yttrium hypocarbide electride (R-3m), under biaxial strain of +0.8% in the (0001) plane | r2SCAN+D3(BJ)-ATM | DOS near EF (about ±0.2 eV) 0.774 states/eV per atom | mean carrier speed at the Fermi energy 2.202 10⁵ m/s | strain energy 1.754 meV per atom | direction-averaged in-plane stress σip (positive for tension) 1.528 GPa
Cu3Sc (P6_3/mmc), fixed ScRh3 cell | AM05 | DOS near EF (about ±0.2 eV) 0.586 states/eV per atom
AlCuPt2 (Cmmm) | DFT (r2SCAN) | DOS near EF (about ±0.2 eV) 0.286 states/eV per atom | mean carrier speed at the Fermi energy 7.876 10⁵ m/s | total energy with respect to the P4/mmm structure 38.01 meV per atom
Ta4Si2CN (P-3m1) | DFT-LDA | DOS near EF (about ±0.2 eV) 0.361 states/eV per atom
Ru6HfTa (P4/mmm) | HISS+SOC | DOS near EF (about ±0.2 eV) 0.923 states/eV per atom
TaNiCo4 (F-43m) | optB88-vdW | DOS near EF (about ±0.2 eV) 1.792 states/eV per atom | spin polarization near the Fermi level -65.69 % | largest local magnetic moment (spin contribution) 0.951 μ_B
V4CN3 (P2/m) | HSE12 | DOS near EF (about ±0.2 eV) 0.313 states/eV per atom
Al5N3P2 (R3m) | DFT (PBEsol) | DOS near EF (about ±0.2 eV) 0.123 states/eV per atom
Pd5ScSi (P4/mmm) | DFT (PBEsol) | DOS near EF (about ±0.2 eV) 0.180 states/eV per atom | shear modulus (VRH average) 74.36 GPa | aggregate Young's modulus Y (VRH) 195.8 GPa | elastic stiffness c11 254.4 GPa | elastic stiffness c12 156.1 GPa | elastic stiffness c13 125.7 GPa
D019 Co3W (P6_3/mmc), under biaxial strain of +3% in the (10-10) plane | hybrid DFT (HSE06) (remark: doubtful: the cell isn't fully relaxed) | DOS near EF (about ±0.2 eV) 0.349 states/eV per atom | spin polarization near the Fermi level 25.25 % | largest local magnetic moment (spin contribution) 2.108 μ_B | strain energy -163.1 meV per atom | direction-averaged in-plane stress σip (positive for tension) -10.27 GPa
Ru3W (P4/mmm) | DFT-LDA | DOS near EF (about ±0.2 eV) 0.956 states/eV per atom
CoSc4 (I4/m), under biaxial strain of +1% in the (100) plane | BLYP | DOS near EF (about ±0.2 eV) 1.275 states/eV per atom
PtIn2 (Fm-3m), +1.5% shear strain between [110] and [001] | DFT-LDA | DOS near EF (about ±0.2 eV) 0.371 states/eV per atom | mean carrier speed at the Fermi energy 11.54 10⁵ m/s | strain energy 0.463 meV per atom | shear stress 0.469 GPa
CuRh2Ti (P4/mmm) | PBEsol+SOC | DOS near EF (about ±0.2 eV) 0.932 states/eV per atom | mean carrier speed at the Fermi energy 2.653 10⁵ m/s
ZnCuLaGe2 (I-4m2) | AM05 | DOS near EF (about ±0.2 eV) 0.433 states/eV per atom
Hg2Pb3Se2Te3 (R3m) | DFT (r2SCAN) | DOS near EF (about ±0.2 eV) 0.222 states/eV per atom
tantalum(II) oxide (P4/nmm) | WC | DOS near EF (about ±0.2 eV) 0.634 states/eV per atom | mean carrier speed at the Fermi energy 3.846 10⁵ m/s
L12 Rh3Zr | DFT-LDA | DOS near EF (about ±0.2 eV) 0.853 states/eV per atom | mean carrier speed at the Fermi energy 4.515 10⁵ m/s
Sc4Sb3Se (Pm-3m), fixed Sc4As3Se cell | DFT (PBEsol) | DOS near EF (about ±0.2 eV) 0.255 states/eV per atom
rock-salt hafnium(III) nitride (Fm-3m), shear strain of +5.4% between the [001] and [110] directions | DFT (PBEsol) | DOS near EF (about ±0.2 eV) 0.286 states/eV per atom | mean carrier speed at the Fermi energy 11.11 10⁵ m/s | strain energy 13.22 meV per atom | shear stress 6.909 GPa
α-titanium (P6_3/mmc), under biaxial strain of +1.2% in the (10-10) plane | hybrid DFT (HSE06) | DOS near EF (about ±0.2 eV) 0.582 states/eV per atom | mean carrier speed at the Fermi energy 4.080 10⁵ m/s | strain energy 3.539 meV per atom | direction-averaged in-plane stress σip (positive for tension) 2.781 GPa
ZrAg2In (F-43m) | hybrid DFT (HSE06) | DOS near EF (about ±0.2 eV) 0.420 states/eV per atom | mean carrier speed at the Fermi energy 5.512 10⁵ m/s
Ir7Fe (Fm-3m) | hybrid DFT (HSE06) (remark: not the ground state; doubtful) | DOS near EF (about ±0.2 eV) 0.636 states/eV per atom
Zn4Cu2Cd (I4/mmm) | WC | DOS near EF (about ±0.2 eV) 0.294 states/eV per atom